First-principles data

* Ca$_3$SnI$_8$ (R$\bar{3}$m): r2SCAN+rVV10 formation energy per atom -1.52 eV/atom
* CeWO$_3$N (Cc): r2SCAN+rVV10 calculated density 7.73 g/cm3, energy relative to the most stable decomposition products 61 meV per atom, energy of cohesion 6.88 eV/atom
* Li$_2$Ba$_2$LaN$_3$ (P3m1): rev-vdW-DF2 volume 20.0 Å3/atom
* Rb$_3$I$_2$Cl$_3$ (Cmcm): GGA-PBE volume 53.0 Å3/atom
* 3R-ZrCl$_2$: derived from diffusion Monte Carlo on cohesion (with LDA's fixed nodes, against r2SCAN+rVV10) decrease in cohesive energy E$_{coh}$ with diffusion Monte Carlo (DMC) 0.08 eV/atom
* Cr$_6$IrSi (Pm$\bar{3}$): GGA-PBE volume 12.1 Å3/atom
* LiPt$_2$Ga$_4$ (P4/mmm): r²SCAN volume 15.6 Å3/atom
* Ta$_4$CN$_3$ (R3m): r²SCAN computed band gap E$_g$ 0.00 eV
* BaCuAs (P$\bar{6}$m2): r²SCAN calculated density 6.08 g/cm3, energy relative to the most stable decomposition products -37 meV per atom, energy of cohesion 3.84 eV/atom, total density of states (TDOS) at E$_F$ 0.056 per eV per atom
* LiAlH$_4$ (C222$_1$): r²SCAN calculated density 0.77 g/cm3, energy relative to the most stable decomposition products 37 meV per atom, energy of cohesion 2.60 eV/atom; vs expt.: LiAlH4 (P21/c): density 0.917 g/cm³ (relative density), cohesive energy 1472.7 kJ/mol (298.15 K, atomisation enthalpy at 298 K)
* Ba$_2$RuH$_6$ (Fm$\bar{3}$m): a test of r2SCAN's magnetic order (no splitting calculated) HSE06 mean altermagnetic band splitting 0.000 eV
* YHfNbO$_6$ (P$\bar{1}$): r²SCAN volume 12.2 Å3/atom
* Ni$_2$MnRhO$_6$ (R3): r²SCAN calculated density 6.42 g/cm3, energy relative to the most stable decomposition products 31 meV per atom, energy of cohesion 4.86 eV/atom, total density of states (TDOS) at E$_F$ 0.26 per eV per atom
* TiNbC$_2$ (R$\bar{3}$m): r²SCAN volume 10.7 Å3/atom
* CaBi$_2$Te$_2$S$_2$ (R$\bar{3}$m): rev-vdW-DF2 magnetization M 0.00 μ_B/atom
* K$_3$CoO$_2$(O$_2$) (Pmma): HSE formation energy per atom -1.10 eV/atom